DFT results

crystal & system & method & remark & result \\
\hline
m-hafnium(IV) oxide & defect pair of substitutional magnesium on the hafnium site and an oxygen monovacancy (Mg$_{Hf}$–V$_{O}$), on the O site with 3 Hf neighbours at a mean 2.08 Å, net spin 1 μB at charge -1 and 0 μB at charge -2, in a metastable form at charge -2 & DFT-HSE06 & - & mass-weighted displacement ΔQ between charge states -1 and -2 2.88 amu^½ Å; maximum atomic displacement between charge states -1 and -2 0.18 Å \\
pristine molybdenum (110) surface & one impact of a neutral 50 eV Ar atom, incident at 75° from the normal, on a line that passes 1.83 Å from Mo at the top and 1.43 Å from Mo at the top, slab at 0 K, depths below the host's highest atom, negative above it & r2SCAN molecular dynamics & one trajectory, not a mean & projectile depth position (t = 153.8 fs) -4.37 Å \\